Within r2SCAN, Al4GaP2As3 (Imm2) (remark: doubtful) is found to have a me* of 0.38 m_e.

Within r2SCAN+D3(BJ), ZnRhIrTa (Imm2) is found to have an electronic DOS in a window of about ±0.4 eV centered on the Fermi energy of 0.281 states/eV per atom.

MgTl2SiTe4 (I-42m) (-3% uniaxial strain along [100]) was studied in TASK, where its calculated band gap Eg equals 1.69 eV.

Within PBEsol, W3P (Pm-3n) is found to have a formation energy per atom of 0.14 eV per atom.

Within SCAN+rVV10, Ga2MgSe3Te (P1) (+0.75% uniaxial strain along [010]) is found to have a calculated lowest direct bandgap of 2.074 eV.

LaAg2GaS4 (I-4) was studied in r2SCAN, where its me* equals 0.35 m_e.

PtHfSe3Te (P3m1) was studied in HSE06+D3(BJ), where its formation energy per atom equals -0.97 eV per atom.

Within LDA, Mg2CaS3 (Immm) is found to have a hole conductivity effective mass (directional harmonic mean) of 0.522 m_e.

Within PBEsol, BiLaRa2O6 (C2/m) is found to have a formation energy per atom of -2.39 eV per atom.

Within HSE06, AlSrF6 (Fm-3m) (+3.6% biaxial strain in the (001) plane, other dimensions held) (remark: without LO-TO splitting) is found to have a highest-frequency Γ mode without LO–TO splitting of 568 1/cm.

AlPdLi2 (F-43m) was studied in PBEsol (remark: without LO-TO splitting), where its highest-frequency Γ mode without LO–TO splitting equals 438 1/cm.

rubidium iodate (Pmn21) was studied in HLE17, where its median energy of optical excitations equals 6.968 eV.